Formula	Case	Theory	Remark	Equilibrium defect charge at EF − EV = 0, referenced to the 4H-SiC valence band [e]	q(EF = EC), 4H-SiC [e]
Si vacancy with added 3 H near the interface of SiO2 on 4H-SiC(11-20)	2.3 Å on the 4H-SiC side of interface 1	HISS	one site in one model; shallow levels aren't counted	0.00	-1